DFT results

Compound  Case  Theory  Remark  Result
NH₂/NH-terminated β-Si₃N₄(0001) (6.0 NH₂ nm⁻², 6.0 NH nm⁻²)  band of the antisymmetric N-H stretch of NH2 bonded to Hf (the higher in wavenumber of 2 such; one mode per cell) at the reacting site before the step N-HfCl(NH2)2* + NH3 → N-Hf(NH2)3* + HCl (earlier: HfCl4 binds at N-H and loses Cl as HCl, then NH3 replaces the grafted group's Cl with NH2, releasing HCl (twice)), cell area 1.5 nm²  rev-vdW-DF2  -  mean bond length ⟨r⟩ of the stretching bonds 1.022 angstrom
α-cristobalite SiO2(101) with 4.9 single silanols per nm²  band of the symmetric C-H stretch of CH2 bonded to C and N (mixed with the symmetric C-H stretch of CH3 bonded to N; the lower in wavenumber of 2 such; one mode per cell) at the reacting site after the step O-H* + Hf(NEtMe)4 → O-Hf(NEtMe)3* + HNEtMe, 1.6 nm² cell  rev-vdW-DF2  the product may have lower forms  mean bond length ⟨r⟩ of the stretching bonds 1.114 angstrom
pristine Ru(0001)  band of the Ru-C stretch of C bonded to O and Ru (one mode per cell) at the reacting site after the step W(CO)6 → W(CO)5* + CO*, cell area 1.0 nm²  r2SCAN+rVV10  the product may have lower forms  mean bond length ⟨r⟩ of the stretching bonds 1.883 angstrom; Cartesian interatomic force constant along the bond 10.9 eV/Å²
otherwise H-covered Si(110)  band of the Si-H stretch of SiH bonded to three Si (4 modes per cell) at the reacting site after the step SiCl4(g) → SiCl3* + Cl* (at two bonded surface atoms (bare Si and bare Si)), 1.3 nm² cell  r2SCAN+rVV10  the product may have lower forms  mean bond length ⟨r⟩ of the stretching bonds 1.487 angstrom; Cartesian interatomic force constant along the bond 16.4 eV/Å²
pristine Ir(111)  band of the O-H stretch of OH bonded to two Ir (one mode per cell) at the reacting site before the step OH* → O* + H* (earlier: OH is adsorbed alone), cell area 1.0 nm²  rev-vdW-DF2  -  mean bond length ⟨r⟩ of the stretching bonds 0.983 angstrom